Formula  Symmetry  Functional  Site magnetic moment (max.) [Bohr magnetons]  Saturation magnetic polarisation J$_{s}$ [T]  Ferromagnetic stabilization energy relative to the lowest competing magnetic order [meV per magnetic atom]
F$_{6}$NiPb  R-3  DFT-r2SCAN  1.70  0.00  -5
Br$_{2}$ClCsEu  Pnma  r2SCAN+rVV10  6.86  0.44  1